With r2SCAN, we obtain for a Zn atom (with a share of the trapped electrons; neighbours O at 1.93, 2.02 and 2.24 Å; nearest metal Zn at 2.42 Å; 3.48 Å from the defect) at interstitial H (charge -1; as a hydroxyl; nearest metals In at 2.7 Å, In at 2.8 Å, Ga at 3.2 Å, In at 3.5 Å and Zn at 3.5 Å) in a-InGaZnO4 cooled at a rate of 270 × 10¹² K/s (remark: a learned potential made the glass; it may ionize in a larger cell; metals trap two of the electrons, and in HSE06 such forms are almost never as stable as charge +1) an increase in s-electron count within the atomic sphere relative to the same atom without the defect of 0.09.